Computed values

1. Cu solute at the (10$\bar{1}$2)[1$\bar{2}$10] STGB in hcp Ru, substitutional (Ru replaced), solute loading 2.92 atoms per nm²: LAK + Landauer transport (remark: the same calculation in r2SCAN missed its lab check on pure metals' clean boundaries; may not be converged) increase in resistance-area product over the clean boundary -0.008 fΩ m², RA product 0.542 fΩ m², mean electron reflection probability 48.6 %, areal Landauer conductance 0.8969 ×10¹⁵ S/m²
2. P at the Σ3(112)[1$\bar{1}$0] symmetric tilt GB in fcc Rh, interstitial solute, 2.83×10¹⁴ atoms/cm²: r2SCAN + Landauer transport (remark: this method missed its lab check on pure metals' clean boundaries; may not be converged) increase in resistance-area product over the clean boundary -0.013 fΩ m², RA product 0.354 fΩ m², mean electron reflection probability 45.0 %, areal Landauer conductance 1.271 ×10¹⁵ S/m²
3. Ru at the Σ5 (001) twist grain boundary in fcc Cu, substituting for Cu, 1.56 solute atoms per nm²: r2SCAN + Landauer transport (remark: this method missed its lab check on pure metals' clean boundaries; what a magnetic solute adds depends strongly on the functional; the functionals differ on the solute's moment; may not be converged) increase in resistance-area product over the clean boundary 0.145 fΩ m², RA product 0.303 fΩ m², mean electron reflection probability 25.1 %, areal Landauer conductance 0.8294 ×10¹⁵ S/m²
4. Ag solute at the Σ9 (221)[1$\bar{1}$0] STGB in bcc Mo, substitutional (Mo replaced), solute loading 3.36 atoms per nm²: PBEsol + Landauer transport (remark: the same calculation in r2SCAN missed its lab check on pure metals' clean boundaries; may not be converged) increase in resistance-area product over the clean boundary 0.031 fΩ m², RA product 0.877 fΩ m², mean electron reflection probability 52.1 %, areal Landauer conductance 0.5935 ×10¹⁵ S/m²
5. Σ3 (112)[1$\bar{1}$0] symmetric tilt grain boundary of CsCl-structured RuAl with substitutional W on Ru sites, solute coverage 1.15 atoms/nm²: LAK + Landauer transport (remark: the same calculation in r2SCAN missed its lab check on pure metals' clean boundaries; may not be converged) increase in resistance-area product over the clean boundary 0.177 fΩ m², RA product 0.873 fΩ m², mean electron reflection probability 54.4 %, areal Landauer conductance 0.6224 ×10¹⁵ S/m²
6. Σ3 (112)[1$\bar{1}$0] symmetric tilt grain boundary of CsCl-structured NiAl with substitutional Cu on Al sites, solute coverage 1.24 atoms/nm²: r2SCAN + Landauer transport (remark: this method missed its lab check on pure metals' clean boundaries; may not be converged) increase in resistance-area product over the clean boundary 0.020 fΩ m², RA product 0.311 fΩ m², mean electron reflection probability 24.5 %, areal Landauer conductance 0.7900 ×10¹⁵ S/m²